Task: estimate the r²SCAN+U result for NbMnF6 (space group Fm-3m, #225).
Answer: density ρ 3.17 g/cm3 and decomposition energy ΔEd (compound minus competing phases) 7 meV/atom

Task: estimate the r²SCAN result for V3Ta2Si (space group P6_3/mmc, #194).
Answer: density ρ 10.32 g/cm3, decomposition energy ΔEd (compound minus competing phases) 36 meV/atom, cohesive energy 6.14 eV atom⁻¹ and density of states at the Fermi energy 0.90 per eV per atom

Task: estimate the r²SCAN result for Zr5Si3H (space group P6_3/mcm, #193).
Answer: density ρ 5.85 g/cm3, cohesive energy 5.80 eV atom⁻¹ and density of states at the Fermi energy 0.573 per eV per atom

Q: What does r²SCAN give for CaGe4O9 (space group C2, #5)?
A: The density ρ is 4.65 g/cm3, the decomposition energy ΔEd (compound minus competing phases) is 27 meV/atom and the cohesive energy is 5.14 eV atom⁻¹.
When CaGe4O9 (hexagonal) is measured, the density is 4.61 g/cm³.

Q: What does r²SCAN give for FeH (space group Fm-3m)?
A: The density ρ is 6.92 g/cm3, the decomposition energy ΔEd (compound minus competing phases) is 60 meV/atom, the cohesive energy is 3.44 eV atom⁻¹ and the density of states at the Fermi energy is 0.39 per eV per atom.

Q: What does r²SCAN give for SnHg2Se4 (space group I-4, #82)?
A: The density ρ is 6.83 g/cm3, the decomposition energy ΔEd (compound minus competing phases) is 1 meV/atom and the cohesive energy is 2.37 eV atom⁻¹.
Measurements on it find a density of 7.13 g/cm³ (thiogallate (defect chalcopyrite), calculated from lattice parameters, X-ray).

Task: estimate the r²SCAN+rVV10 result for Al10MgO16 (space group R3m, #160).
Answer: density ρ 3.66 g/cm3, decomposition energy ΔEd (compound minus competing phases) 36 meV/atom and cohesive energy 6.46 eV atom⁻¹

Q: What does r²SCAN give for IrCaNaH6 (space group F-43m, #216)?
A: The density ρ is 4.70 g/cm3, the decomposition energy ΔEd (compound minus competing phases) is -59 meV/atom and the cohesive energy is 3.35 eV atom⁻¹.